{"formula": "TiSi2", "sg": "Cmcm", "case": "Ni(Si), Si (4c), 1NN: Si, 2.38 Å", "xc": "DFT (PBEsol)", "remark": "not checked against measurements", "formation energy relative to that of Ni's most stable site (extreme Ti-rich limit, where a native defect costs no energy) [eV]": 0.59, "formation energy relative to that of Ni's most stable site (extreme Si-rich limit, where a native defect costs no energy) [eV]": 0.96, "formation energy relative to that of Ni's most stable site (chemical potentials midway between their two extremes) [eV]": 0.59}
{"formula": "RhSi", "sg": "Pnma", "case": "Ni(Rh)", "xc": "RPBE", "remark": "not checked against measurements", "formation energy relative to that of Ni's most stable site (extreme Rh-rich limit, where a native defect costs no energy) [eV]": 1.22, "formation energy relative to that of Ni's most stable site (extreme Si-rich limit, where a native defect costs no energy) [eV]": 0.00, "formation energy relative to that of Ni's most stable site (chemical potentials midway between their two extremes) [eV]": 0.00}
{"formula": "Al3Nb", "sg": "I4/mmm", "case": "Ni(Al), Al 2b site, D0_22 structure", "xc": "DFT (r2SCAN)", "remark": "not checked against measurements; it's magnetic in only some functionals", "formation energy relative to that of Ni's most stable site (extreme Al-rich limit, where a native defect costs no energy) [eV]": 2.53, "formation energy relative to that of Ni's most stable site (extreme Nb-rich limit, where a native defect costs no energy) [eV]": 0.59, "formation energy relative to that of Ni's most stable site (chemical potentials midway between their two extremes) [eV]": 0.59}
{"formula": "Al3Zr", "sg": "I4/mmm", "case": "Ni(Al), Al 4d site, D0_23 structure", "xc": "DFT (PBEsol)", "remark": "not checked against measurements", "formation energy relative to that of Ni's most stable site (extreme Al-rich limit, where a native defect costs no energy) [eV]": 1.10, "formation energy relative to that of Ni's most stable site (extreme Zr-rich limit, where a native defect costs no energy) [eV]": 0.33, "formation energy relative to that of Ni's most stable site (chemical potentials midway between their two extremes) [eV]": 0.33}
{"formula": "CuAl", "sg": "C2/m", "case": "Ni(Al), Al site, Wyckoff position 4i, nearest neighbor Cu at 2.43 Å, β = 125°", "xc": "RPBE", "remark": "not checked against measurements", "formation energy relative to that of Ni's most stable site (extreme Cu-rich limit, where a native defect costs no energy) [eV]": 1.07, "formation energy relative to that of Ni's most stable site (extreme Al-rich limit, where a native defect costs no energy) [eV]": 1.87, "formation energy relative to that of Ni's most stable site (chemical potentials midway between their two extremes) [eV]": 1.47}